## tetragonal Pd6YSr in P4/mmm
r2SCAN meta-GGA results
formation energy: -0.63 eV/atom

## monoclinic Sc2O2Se in P21/m, chromium incorporated on the scandium sublattice (CrSc)
the study of a defect (r2SCAN, against HSE06's band edges) results
defect's formation energy in mid-gap, under the growth that favours it: 1.34 eV

## trigonal Ga2NiSe4 in P-3m1, scheme: MBD-FI, parts: layers
HSE06+MBD-FI (on r2SCAN+rVV10's structures) results
exfoliation energy in HSE06+MBD-FI: 11.8 meV/Å²

## monoclinic FeSrO4 in P21/c
r2SCANh results
theoretical band gap: 2.73 eV